Within DFT-r2SCAN, SnFe₂S₄ (I4, tetragonal) is found to have a crystallographic density Dx of 3.74 g cm⁻³, a signed distance to the hull of all other phases (positive above) of 56 meV per atom and a cohesive energy per atom of 3.96 eV/atom. Measurements on SnFe2S4 (distorted inverse spinel, I41/a) find a density of 4.32 g/cm³ (single crystal, X-ray density, X-ray diffraction). Within r2SCAN+rVV10, MnKHO (I2₁2₁2₁, orthorhombic) is found to have a crystallographic density Dx of 3.03 g cm⁻³, a signed distance to the hull of all other phases (positive above) of 28 meV per atom and a cohesive energy per atom of 3.48 eV/atom. Within DFT-r2SCAN, Na2Pt3Tl2 (P6/mmm) is found to have a crystallographic density Dx of 13.02 g cm⁻³, a signed distance to the hull of all other phases (positive above) of 120 meV per atom, a cohesive energy per atom of 3.53 eV/atom and a N(EF) of 0.32 per eV per atom. Within DFT-r2SCAN, Li4Ca2O(BO3)2 (C2/m) is found to have a crystallographic density Dx of 2.50 g cm⁻³, a signed distance to the hull of all other phases (positive above) of 33 meV per atom and a cohesive energy per atom of 5.53 eV/atom. Within DFT-r2SCAN, U3CS (Cm) is found to have a crystallographic density Dx of 13.71 g cm⁻³, a cohesive energy per atom of 6.14 eV/atom and a N(EF) of 1.025 per eV per atom. La2Bi2Ti3O12 (I4/mmm) was studied in DFT-r2SCAN, where its crystallographic density Dx equals 7.12 g cm⁻³, its signed distance to the hull of all other phases (positive above) equals 2 meV per atom and its cohesive energy per atom equals 6.17 eV/atom. Within DFT-r2SCAN, UThCP (P4/nmm, tetragonal) is found to have a crystallographic density Dx of 10.23 g cm⁻³, a signed distance to the hull of all other phases (positive above) of 150 meV per atom, a cohesive energy per atom of 6.45 eV/atom and a N(EF) of 0.75 per eV per atom. Within DFT-r2SCAN, InTi₇ (P-6m2, hexagonal) is found to have a crystallographic density Dx of 5.27 g cm⁻³, a cohesive energy per atom of 4.45 eV/atom and a N(EF) of 0.802 per eV per atom.